DFT results

We ran DFT (r2SCAN) on Sc2SbS (space group R-3m) and found that its EFG V_zz (Sc) is 0.00 ×10²¹ V/m², its EFG V_zz (Sb) is -1.86 ×10²¹ V/m², its quadrupole asymmetry parameter for antimony is 0.00, its abs(C_Q) for Sb is 24.4 MHz, its highest Sb NQR frequency is 7.32 MHz and its EFG V_zz (S) is -1.74 ×10²¹ V/m².

When half-Heusler MgNiSb is calculated with DFT (r2SCAN), the ⟨V_Bader⟩(Mg) is 6.0 Å^3, the ⟨V_Bader⟩(Ni) is 18.6 Å^3 and the ⟨V_Bader⟩(Sb) is 30.4 Å^3.

We ran DFT (r2SCAN) on CaGaP (calcium gallium phosphide) (space group Pnma) and found that its color coordinate L* is 71, its CIE a* is -5, its CIE b* is 0.00 and its CIELAB chroma is 5.

We ran r2SCAN+rVV10 on C₃H₁₄FGe₂InN₂O₇ (space group P1̄) and found that its n(N 2p) per atom summed over filled states is 4.1, its occupied N 2p band centre relative to the VBM is -4.30 eV, its n(H 1s) per atom summed over filled states is 0.6, its occupied H 1s band centre relative to the VBM is -4.91 eV, its n(In 5s) per atom summed over filled states is 0.6 and its occupied In 5s band centre relative to the VBM is -4.63 eV.

When Na(H2SO4)3(HSO4) (space group P1) is calculated with r2SCAN+rVV10, the shear modulus is 11.4 GPa, the Young's modulus E is 28.9 GPa, the ν is 0.27, the ρ is 2.28 g/cm3, the bulk modulus (K) is 19.5 GPa and the A^U is 1.8.

When Bi₂ZnCoO₆ (bismuth zinc cobalt oxide) (space group R3) is calculated with r2SCAN+U shifted to the HSE06 gap, the ordinary index n_o at 589 nm (E ⊥ c) is 2.68 and the index of refraction for c-polarized light (589 nm) is 2.49.

When BiCu₃O₆ (bismuth copper oxide) (space group Cmmm) is calculated with DFT (r2SCAN), the volume dependence of the magnetic moment, ∂ln m/∂ln V is 0.12 and the bulk modulus (K) is 157 GPa.

We ran DFT (r2SCAN) on ZrNi3Zn9 (space group C2/m) and found that its single-crystal elastic constant C44 is 94.7 GPa, its single-crystal elastic constant C55 is 57.9 GPa, its single-crystal elastic constant C66 is 69.3 GPa, its single-crystal elastic constant C15 is -2.3 GPa, its single-crystal elastic constant C25 is -1.5 GPa and its single-crystal elastic constant C35 is 0.7 GPa.